Simulation summary

[r2SCAN+rVV10] SnF4 adsorbate on the (101) surface of α-cristobalite SiO2 with a single silanol coverage of 4.9 per nm², undissociated, 0.61 molecules/nm² (remark: this method missed its lab check): energy of adsorption, negative when adsorption is favorable = -1.72 eV